Crystal	Space group	System	Functional	Remark	Surface energy [J/m²]
V₅Ga₂C₃	R3̄m	(011̄8)-oriented surface	r2SCAN meta-GGA	-	2.31
Sb₃TeSe₃	I4̄3m	(3 1 0)-oriented surface	r²SCAN+rVV10	-	0.32
Ga₂AlAsSe₃	P1	(0 1 1̄)-oriented surface	r2SCAN meta-GGA	-	0.45
Ag₂HgGeTeS₃	Cm	(0 0 1)-oriented surface	r2SCAN meta-GGA	may be polar	0.73
In₂Te₃	Cc	(0 2 1)-oriented surface	r²SCAN+rVV10	-	0.47
D019 WIr₃	P6₃/mmc	(202̄1)-oriented surface	r2SCAN meta-GGA	-	3.19
monoclinic N₂O₄	-	(0 0 1)-oriented surface	r²SCAN+rVV10	-	0.15
TiNbB₂	Amm2	(1 1 1)-oriented surface	r2SCAN meta-GGA	-	3.04
Ba₄O₃	Pm3̄m	(1 1 1)-oriented surface	r²SCAN+rVV10	-	0.61
Pd₃Au₂H	Imm2	(0 7 1)-oriented surface	r2SCAN meta-GGA	-	1.23
Ni4Ga3Si	R3	(21-31) surface, no spin	r2SCAN meta-GGA	-	1.53
Sr₃Sc(BO₃)₃	R3̄	(32̄1̄2)-oriented surface	r2SCAN meta-GGA	-	1.01